Calculated properties

r²SCAN+rVV10 run on C8H20N22O6 [P-1] finished: energy of formation = -0.12 eV per atom
r2SCAN run on Ba2Au6InSi [R-3m] finished: energy of formation = -0.56 eV per atom
r2SCAN run on AgHgInF6 [P42nm] finished: energy of formation = -2.02 eV per atom
r2SCAN run on TiTaMn2Ir2Al2 [P-4m2] finished: energy of formation = -0.66 eV per atom